Within DFT (r2SCAN), orthorhombic ordered Ba2.5Sr0.5SiO5 (Fmm2, No. 42) is found to have a total magnetic moment per atom of 0.0 μB per atom.
CaB4O6F2 (P-3) (no spin) was studied in DFT (r2SCAN), where its density equals 2.83 g/cm³ and its cohesion energy equals 6.33 eV atom⁻¹.